First-principles data

| Compound | Space group | Case | Method | Remark | Surface formation energy [J/m^2] |
|---|---|---|---|---|---|
| cubic AgPb | Pm-3m, cubic | (110) surface plane, 7.8 Å thick film | DFT (PBEsol) | doubtful: it includes the strain energy of another functional's geometry | 0.6 |